First-principles data

PET-OMat-S (machine-learned potential) gives Co₃NiGeSi₃ in R3 (+2% (0001) biaxial strain) a strain energy E_s of 9.214 meV/atom and an average in-plane stress (σ_xx + σ_yy)/2 (tensile > 0) of 6.295 GPa.
PET-OMAD-S (machine-learned potential) gives Pb₆S₃SeTe₂ in C2/m (+0.8% uniaxial deformation along [100]) a strain energy E_s of 0.165 meV/atom and a uniaxial stress (tension positive) of 0.220 GPa.
non-SCC DFTB (tight binding) gives orthorhombic tridymite (silica) in C222₁ (-1% uniaxial deformation along [001]) a strain energy E_s of 0.167 meV/atom and a uniaxial stress (tension positive) of -0.387 GPa.
rSCAN predicts that α-lithium aluminum oxide (+2.4% (0001) biaxial strain) has a strain energy E_s of 13.79 meV/atom and an average in-plane stress (σ_xx + σ_yy)/2 (tensile > 0) of 11.78 GPa.
GGA-PBE predicts that Ba₃HfSn₂O₉ in P4/mmm (-2% (001) biaxial strain) has a strain energy E_s of 12.30 meV/atom and an average in-plane stress (σ_xx + σ_yy)/2 (tensile > 0) of -6.757 GPa.
PET-MAD-S 1.6 (machine-learned potential) gives ZrTiGe2 in Amm2 (+2% biaxial strain in the (001) plane, other dimensions held) a strain energy E_s of 12.48 meV/atom and an average in-plane stress (σ_xx + σ_yy)/2 (tensile > 0) of 5.451 GPa.
MACE-MPA-0+D3(BJ) (machine-learned potential) predicts that Si₃Ge₃N₈ in Pm (+4.5% shear deformation between [100] and [010]) has a strain energy E_s of 5.303 meV/atom and a shear stress σ_s of 3.316 GPa.
LDA gives GeSc₂SeTe₃ in Imm2 (+3% uniaxial deformation along [010]) a strain energy E_s of 9.693 meV/atom and a uniaxial stress (tension positive) of 4.020 GPa.